1. amorphous SrTiO3, reaction Sr-O + H2 → Sr-H + H-O of one molecule with one Sr-O bond, at one 2.55 Å bond picked for a low transition state, with the attacked Sr bonded to 8 O, and the leaving O to 2 Ti and 2 Sr at angles of 99°, 118° and 155° to the bond: transition-state theory on r2SCAN+rVV10 (remark: not checked against measurements; a learned potential made the glass; other bonds change too; reducing the cations instead may be far more favourable; the attacked bond doesn't fully break; no tunnelling or back reaction) log10 of the prefactor in s⁻¹ (including the zero-point term, 25 °C) 14.0, log10 of the prefactor in s⁻¹ (including the zero-point term, 400 °C) 13.3, log10 of the prefactor in s⁻¹ (including the zero-point term, 900 °C) 13.1